First-principles data

* C30H15IN9 (space group P1): rVV10 net moment 0.01 μB per atom